Calculated properties

cubic PbSn3S4 [Pm-3m] | PBE0 (remark: doubtful: it includes the strain energy of another functional's geometry) | formation energy referenced to the Fm-3m phases of PbS and SnS: 25.76 meV/atom